First-principles data

[r²SCAN] BaCu5Al2 in Immm, #71: volume = 17.4 Å³ per atom
[r2SCAN+rVV10] C9H21Cl2N3OPt in P-1, #2: volume = 9.1 Å³ per atom
[r²SCAN] Sc8Al in I4/mmm, #139: volume = 23.8 Å³ per atom
[r²SCAN] Mg3CuSi2 in Pnma, #62: volume = 18.2 Å³ per atom
[r²SCAN] Ca2CoC in I-42d: volume = 22.3 Å³ per atom
[r²SCAN] FeGe2 in I4/mcm: volume = 14.3 Å³ per atom
[r²SCAN] La2CoRhSi4 in Amm2: volume = 18.6 Å³ per atom
[r²SCAN] Ca2GaSi in Amm2, #38: volume = 25.0 Å³ per atom
[r²SCAN] Rb3TlO3 in C2/m, #12: volume = 22.7 Å³ per atom
[r²SCAN] La2IrPdP2 in P-6m2, #187: volume = 21.0 Å³ per atom
[r2SCAN+rVV10] CsRbGeTe3 in C2/m: volume = 42.6 Å³ per atom
[r2SCAN+U] Cu2CrO4 in Fd-3m, #227: volume = 10.0 Å³ per atom